Formula & Symmetry & Functional & Remark & Enthalpy of formation [eV atom⁻¹] \\
\hline
CoNiZn2 & P4/mmm & PET-OMat-S (machine-learned potential) & - & -0.11 \\
PbMnBr2I2 & C2/m & r2SCAN+rVV10 & - & -1.17 \\
rhombohedral BiCrF6 & R-3 & DFT (PBEsol) & - & -2.49 \\
LaPdGa & Imm2 & HSE06 hybrid DFT & doubtful: it includes the strain energy of another functional's geometry & -0.97 \\
HfNbC2 & R3m & MS2 & doubtful: it includes the strain energy of another functional's geometry & -0.54 \\
cubic LiYAuIn & F-43m & DFT-LDA & - & -0.76 \\
monoclinic InGa2AsSb2 & Cm & DFT-LDA & - & -0.16 \\
monoclinic Ag6Al & C2/m & DFT (PBEsol) & - & -0.06 \\